DFT results

BEEF-vdW run on RuPdGa₂ in Fm3̄m, no. 225, (1 1 0) facet, 8.5 Å slab finished: density of states within about 0.2 eV of the Fermi energy = 0.497 states/eV per atom